{"formula": "Al6Re", "sg": "No. 63", "case": "0.2 at.% excess Re", "xc": "RPBE + dilute-defect thermodynamics", "remark": "the same calculation in r2SCAN missed its lab check on diffusion in compounds", "effective activation energy for Al vacancy-mediated diffusion along the a axis at 300 °C (formation + migration) [eV]": 1.57, "effective activation energy for Al interstitial-mediated diffusion along the a axis at 300 °C (formation + migration) [eV]": 2.17}